Computed values

compound	space group	theory	remark	calculated band gap [eV]
MnCeK₂O₄	P2/m	r2SCAN+U	-	1.56
Al₄Ga₅Zn	I4	DFT (r2SCAN)	-	0.00
C₁₈H₁₄F₄N₂O₂	P1̄	hybrid DFT (HSE06)	-	3.84
N₂H₉PO₄	P2₁/c	hybrid DFT (HSE06)	-	6.85
VCa₄F₁₀	C2/m	hybrid DFT (HSE06)	-	3.80
OsTb₂B₆	Pbam	DFT (r2SCAN)	4f levels left out	0.00
MnMg₂CaSe₄	I4/mmm	hybrid DFT (HSE06)	-	2.21
Pd₂Ni₃CuTe₈	R3m	hybrid DFT (HSE06)	-	0.00